Relaxed structures from a DFT study of interstitial H next to interstitial H in GaP (F-43m)

They can include metastable forms, forms that only their symmetry keeps from distorting, and reference structures, such as a clean host or a free molecule. Many lattices were held, and may come from another functional. Learned potentials proposed many of the starting structures, and made any amorphous part.

A supercell with the defect (32 Ga, 2 H and 32 P atoms), relaxed in r2SCAN:
66
Lattice="0 0 10.9039 0 10.9039 0 -10.9039 0 0" pbc="T T T"
Ga -0.003 -0.001 0.001
Ga -8.177 2.728 0.001
P -1.344 4.07 1.344
P -4.086 6.813 1.337
P -6.831 9.557 1.346
P -9.54 1.362 1.362
P -4.088 1.362 1.36
P -6.812 4.088 1.364
P -9.539 6.814 1.362
P -1.364 9.54 1.364
Ga -8.184 0.005 2.727
Ga -2.724 0.009 2.725
Ga -10.898 2.722 2.727
Ga -5.455 2.717 2.724
Ga -8.182 5.45 2.724
Ga -2.709 5.418 2.692
Ga -10.899 8.181 2.723
Ga -5.469 8.21 2.694
H -3.718 6.892 4.013
P -6.819 1.362 4.089
P -1.357 1.363 4.089
P -9.541 4.087 4.089
P -4.091 4.064 4.089
P -6.828 6.812 4.092
H -4.445 6.765 4.141
P -1.347 6.816 4.088
P -9.539 9.541 4.089
P -4.086 9.566 4.091
Ga -10.898 0.006 5.45
Ga -8.187 2.721 5.449
Ga -5.454 0.009 5.453
Ga -2.726 2.72 5.451
Ga -5.474 5.415 5.489
Ga -10.903 5.451 5.453
Ga -8.182 8.18 5.454
Ga -2.709 8.212 5.486
P -9.541 1.362 6.818
P -4.088 1.363 6.819
P -6.836 4.068 6.836
P -1.365 4.089 6.815
P -9.541 6.815 6.816
P -4.091 6.814 6.84
P -6.812 9.54 6.815
P -1.344 9.56 6.834
Ga -8.177 -0.001 8.176
Ga -2.728 0.007 8.183
Ga -5.449 2.72 8.184
Ga -0.003 2.729 8.175
Ga -8.187 5.454 8.183
Ga -2.726 5.453 8.184
Ga -10.898 8.177 8.182
Ga -5.455 8.179 8.187
P -6.815 1.362 9.542
P -1.361 1.363 9.541
P -9.541 4.086 9.542
P -4.088 4.085 9.541
P -6.819 6.814 9.542
P -1.357 6.815 9.54
P -9.54 9.542 9.542
P -4.088 9.543 9.542
Ga -5.45 0.006 10.898
Ga -2.728 2.721 10.897
Ga -10.898 5.454 10.898
Ga -5.454 5.451 10.895
Ga -8.184 8.177 10.899
Ga -2.724 8.178 10.894

A supercell with the defect (32 Ga, 2 H and 32 P atoms), relaxed in HSE06:
66
Lattice="0 0 10.9039 0 10.9039 0 -10.9039 0 0" pbc="T T T"
Ga -8.176 2.727 0.001
Ga -0.002 10.903 0.001
P -1.345 4.07 1.344
P -4.087 6.813 1.339
P -6.831 9.557 1.347
P -9.54 1.362 1.362
P -4.089 1.362 1.36
P -6.813 4.088 1.364
P -9.54 6.815 1.363
P -1.364 9.54 1.364
Ga -8.184 0.005 2.727
Ga -2.724 0.008 2.726
Ga -10.898 2.721 2.728
Ga -5.454 2.718 2.725
Ga -2.71 5.418 2.692
Ga -8.18 5.45 2.725
Ga -10.9 8.181 2.723
Ga -5.467 8.209 2.695
H -3.716 6.898 4.006
P -6.819 1.362 4.089
P -1.358 1.364 4.089
P -9.542 4.088 4.089
P -4.091 4.068 4.089
P -6.825 6.811 4.093
H -4.445 6.766 4.138
P -1.35 6.817 4.087
P -9.54 9.541 4.089
P -4.087 9.565 4.091
Ga -8.186 2.72 5.449
Ga -10.898 0.005 5.45
Ga -5.453 0.008 5.453
Ga -2.726 2.72 5.451
Ga -5.473 5.414 5.49
Ga 0 5.451 5.452
Ga -8.18 8.179 5.454
Ga -2.71 8.211 5.486
P -9.541 1.362 6.817
P -4.089 1.363 6.818
P -6.836 4.068 6.836
P -1.365 4.089 6.815
P -9.542 6.815 6.816
P -4.09 6.815 6.836
P -6.812 9.54 6.815
P -1.345 9.56 6.833
Ga -2.728 0.007 8.184
Ga -5.449 2.719 8.184
Ga -0.003 2.728 8.176
Ga -8.186 5.454 8.183
Ga -2.726 5.453 8.184
Ga -10.898 8.176 8.183
Ga -5.454 8.178 8.186
Ga -8.176 10.902 8.176
P -6.816 1.362 9.542
P -1.361 1.363 9.541
P -9.541 4.086 9.541
P -4.089 4.086 9.54
P -6.819 6.815 9.542
P -1.358 6.815 9.54
P -9.54 9.542 9.542
P -4.088 9.543 9.542
Ga -5.45 0.005 10.899
Ga -2.728 2.72 10.897
Ga -10.898 5.454 10.898
Ga -5.453 5.451 10.896
Ga -8.184 8.176 10.899
Ga -2.724 8.178 10.896

A supercell with the defect (32 Ga, 2 H and 32 P atoms), relaxed in PBEsol:
66
Lattice="0 0 10.9039 0 10.9039 0 -10.9039 0 0" pbc="T T T"
Ga -0.002 -0.001 0.001
Ga -8.177 2.728 0.001
P -1.345 4.071 1.344
P -4.086 6.812 1.339
P -6.83 9.557 1.347
P -9.54 1.362 1.362
P -4.088 1.362 1.36
P -6.812 4.088 1.364
P -9.539 6.815 1.363
P -1.364 9.54 1.364
Ga -8.184 0.005 2.727
Ga -2.724 0.009 2.726
Ga -10.898 2.722 2.727
Ga -5.454 2.717 2.724
Ga -2.712 5.419 2.694
Ga -8.18 5.45 2.725
Ga -10.899 8.182 2.722
Ga -5.466 8.208 2.696
H -3.702 6.896 4.006
P -6.819 1.362 4.089
P -1.357 1.364 4.089
P -9.542 4.088 4.089
P -4.091 4.066 4.089
P -6.824 6.81 4.094
H -4.457 6.758 4.144
P -1.351 6.817 4.087
P -9.539 9.541 4.089
P -4.086 9.565 4.091
Ga -8.187 2.721 5.449
Ga -10.898 0.006 5.45
Ga -5.453 0.009 5.453
Ga -2.726 2.721 5.45
Ga -5.472 5.414 5.49
Ga -0.001 5.452 5.452
Ga -8.18 8.179 5.454
Ga -2.712 8.21 5.484
P -9.541 1.362 6.818
P -4.088 1.363 6.818
P -6.837 4.067 6.837
P -1.365 4.089 6.815
P -9.542 6.815 6.816
P -4.091 6.815 6.837
P -6.812 9.54 6.816
P -1.345 9.56 6.833
Ga -8.177 -0.001 8.176
Ga -2.728 0.007 8.183
Ga -5.449 2.719 8.184
Ga -0.003 2.729 8.175
Ga -8.187 5.455 8.183
Ga -2.726 5.454 8.183
Ga -10.898 8.177 8.182
Ga -5.454 8.179 8.186
P -6.815 1.362 9.542
P -1.36 1.363 9.541
P -9.541 4.086 9.542
P -4.088 4.086 9.541
P -6.819 6.815 9.542
P -1.357 6.815 9.54
P -9.54 9.542 9.541
P -4.088 9.543 9.542
Ga -5.45 0.005 10.899
Ga -2.728 2.721 10.897
Ga -10.898 5.454 10.898
Ga -5.453 5.451 10.895
Ga -8.184 8.177 10.899
Ga -2.724 8.178 10.895

A supercell with the defect (32 Ga, 2 H and 32 P atoms), relaxed in RPBE:
66
Lattice="0 0 10.9039 0 10.9039 0 -10.9039 0 0" pbc="T T T"
Ga -0.002 0 0
Ga -8.176 2.728 0.001
P -1.343 4.069 1.343
P -4.086 6.813 1.339
P -6.832 9.558 1.346
P -9.54 1.362 1.362
P -4.088 1.362 1.361
P -6.812 4.089 1.364
P -9.539 6.815 1.363
P -1.364 9.54 1.364
Ga -8.184 0.005 2.727
Ga -2.724 0.009 2.725
Ga -10.897 2.722 2.728
Ga -5.454 2.718 2.724
Ga -2.709 5.416 2.69
Ga -8.18 5.451 2.725
Ga -10.9 8.182 2.722
Ga -5.47 8.211 2.693
H -3.716 6.895 4.009
P -6.819 1.362 4.089
P -1.357 1.363 4.089
P -9.541 4.089 4.089
P -4.091 4.066 4.09
P -6.824 6.81 4.094
H -4.447 6.761 4.142
P -1.35 6.817 4.087
P -9.539 9.541 4.089
P -4.086 9.565 4.091
Ga -10.898 0.006 5.449
Ga -8.188 2.72 5.448
Ga -5.453 0.008 5.452
Ga -2.726 2.721 5.45
Ga -5.477 5.41 5.494
Ga -0.001 5.453 5.451
Ga -8.18 8.179 5.453
Ga -2.709 8.214 5.488
P -9.541 1.362 6.818
P -4.088 1.363 6.818
P -6.84 4.064 6.84
P -1.365 4.09 6.814
P -9.541 6.815 6.815
P -4.091 6.814 6.838
P -6.812 9.54 6.815
P -1.343 9.561 6.835
Ga -8.176 -0.001 8.175
Ga -2.728 0.008 8.183
Ga -5.448 2.719 8.185
Ga -0.003 2.729 8.175
Ga -8.188 5.456 8.184
Ga -2.726 5.454 8.183
Ga -10.897 8.176 8.182
Ga -5.454 8.18 8.186
P -6.815 1.362 9.542
P -1.36 1.363 9.541
P -9.541 4.086 9.542
P -4.088 4.086 9.541
P -6.819 6.815 9.542
P -1.357 6.815 9.54
P -9.54 9.542 9.541
P -4.088 9.543 9.542
Ga -5.45 0.006 10.898
Ga -2.728 2.721 10.896
Ga -10.898 5.455 10.898
Ga -5.454 5.451 10.895
Ga -8.184 8.177 10.898
Ga -2.724 8.178 10.895
